Simulation summary

- C6H6 on W(110), supercell area of 1.14 nm²: optB88-vdW//rev-vdW-DF2 (remark: not checked against measurements) mean adsorption energy per adsorbate (negative if bound) (0.9 per nm²) -2.29 eV, mean adsorption energy per adsorbate (negative if bound) (1.8 per nm²) -2.26 eV, mean adsorption energy per adsorbate (negative if bound) (2.6 per nm²) -1.84 eV, mean adsorption energy per adsorbate (negative if bound) (3.5 per nm²) -1.35 eV
- CH3 on Ru(10-11), supercell area of 0.93 nm²: r²SCAN+rVV10//rev-vdW-DF2 (remark: at best metastable in rev-vdW-DF2; a forced packing, past saturation) mean adsorption energy per adsorbate (negative if bound) (11.9 per nm²) -1.57 eV, mean adsorption energy per adsorbate (negative if bound) (13.0 per nm²) -1.38 eV
- adsorbed layer of 1,3-C6H8 on Rh(111), 1.57 nm² cell, chd: 1,3-cyclohexadiene: rev-vdW-DF2 (remark: not checked against measurements; at best metastable in rev-vdW-DF2; a forced packing, past saturation) mean adsorption energy per adsorbate (negative if bound) (4.5 per nm²) -0.67 eV
- AlCl on Mo(110), supercell area of 1.12 nm²: optB88-vdW//rev-vdW-DF2 (remark: not checked against measurements; at best metastable in rev-vdW-DF2; lies above a mixture of thinner and denser layers in rev-vdW-DF2) mean adsorption energy per adsorbate (negative if bound) (5.3 per nm²) -2.86 eV
- C6H6 adsorbate layer on the Si termination of hexagonal MoSi2(10-11), supercell area of 1.07 nm²: optB88-vdW//rev-vdW-DF2 (remark: not checked against measurements; a forced packing, past saturation) mean adsorption energy per adsorbate (negative if bound) (2.8 per nm²) 0.24 eV